DFT results

Calculations on Ni2In3 (P-3m1) with PBE yield an electronic DOS in a window of about ±0.2 eV centered on the Fermi energy of 0.351 states/eV per atom.

Calculations on the Ga-Ta compound Ga2Ta3 (P4/mbm, no. 127) with PBEsol yield an electronic DOS in a window of about ±0.2 eV centered on the Fermi energy of 0.319 states/eV per atom.